Computed values

According to r²SCAN+rVV10, a neutral Bi vacancy (site 1 of 2) in GeBi2Sb2Te7 [P3m1] (48-atom cell) (remark: doubtful) has a net spin moment of the cell of 1.081 μB.
At the MS2 level, a neutral Pb interstitial in rock-salt PbSe [Fm-3m] (32-atom cell) (remark: doubtful) shows a net spin moment of the cell of 0.381 μB and a largest spin moment on one atom of 0.051 μB.
At the PBEsol+D3(BJ) level, a neutral S antisite on the Ga site (site 3 of 4) in Ga4TeSe2S [P3m1] (32 atoms per supercell) shows a net spin moment of the cell of 0.922 μB and a largest spin moment on one atom of 0.422 μB.
According to DFT (LDA), As replacing S (3-fold site) in a sheet of Bi4S3Te3 (1 out of 6) (remark: doubtful: the moment doesn't fit the electron count, so bands are partly filled on this k-mesh) has a net spin moment of the cell of 0.781 μB and a largest spin moment on one atom of 0.099 μB.
According to DFT (PBE), Hg replacing In in InGaN2 [P3m1] (1 out of 9) (remark: doubtful: the moment doesn't fit the electron count, so bands are partly filled on this k-mesh) has a net spin moment of the cell of 0.851 μB and a largest spin moment on one atom of 0.127 μB.
According to PBE+rVV10L, vanadium replacing Nb in NbWS4 [P-6m2] (1 out of 4) (remark: doubtful) has a net spin moment of the cell of 1.643 μB.
According to DFT (r2SCAN), Zr replacing Gd in LiGdSe2 [R-3m] (1 out of 7) has a net spin moment of the cell of 42.99 μB and a largest spin moment on one atom of 6.800 μB.
At the DFT (LDA) level, N replacing O (site 6 of 8) in silica (SiO2) [P1] (1 out of 16) shows a net spin moment of the cell of 1 μB and a largest spin moment on one atom of 0.288 μB.
At the DFT (r2SCAN) level, Mn replacing Ni in CsCl-type NiGa (1 out of 16) (remark: doubtful) shows a net spin moment of the cell of 2.295 μB.
At the rVV10 level, a neutral Mo-on-Se antisite (next to 2 Mo and 1 W) in WMoSe4 [Pmma] (24-atom cell) shows a net spin moment of the cell of 2 μB and a largest spin moment on one atom of 1.390 μB.
At the DFT (PBE) level, Si substituting for As (site 3 of 3) in a sheet of Ge2AsP (16.7% Si) shows a net spin moment of the cell of 1 μB and a largest spin moment on one atom of 0.189 μB.
According to r²SCAN+D3(BJ), Au replacing Cd (site 3 of 4) in Cd6SSe5 [R3] (1 out of 12) (remark: doubtful) has a net spin moment of the cell of 0.473 μB and a largest spin moment on one atom of 0.107 μB.